DFT results

## monoclinic Au₂ZnSiS₂Te₂ in C2
r²SCAN+SOC results
formation energy per atom: -0.27 eV per atom

## Ta3AlC2 in P63/mmc, +1.5% uniaxial strain along [0001]
WC results
DOS within ~0.4 eV of E_F: 0.184 states/eV per atom